DFT results

DFT-PBEsol predicts that MgAl2Te4 (P4/nbm) has a formation enthalpy of -0.42 eV/atom.

revTPSS gives BaAs2Bi (C2/m) (remark: doubtful: it includes the strain energy of another functional's geometry) a formation enthalpy of -0.58 eV/atom.

OFR2 gives Lu2AsTe (R-3m) a formation enthalpy of -1.48 eV/atom.

LAK predicts that Hf2Zr3Rh (R-3m) (remark: doubtful: it includes the strain energy of another functional's geometry) has a formation enthalpy of -0.16 eV/atom.

DFT (r2SCAN) predicts that Rb2CdF4 (I4/mmm) has a formation enthalpy of -2.77 eV/atom.

DFT-PBEsol predicts that W3Mo6MnCr2 (Imm2) has a formation enthalpy of 0.06 eV/atom.

hybrid DFT (HSE06) gives Hf3Mg2 (R-3m) (remark: doubtful: it includes the strain energy of another functional's geometry) a formation enthalpy of 0.22 eV/atom.

DFT (LDA) gives Cu2ZnIn2Se5 (Cm) (remark: doubtful: it includes the strain energy of another functional's geometry) a formation enthalpy of -0.44 eV/atom.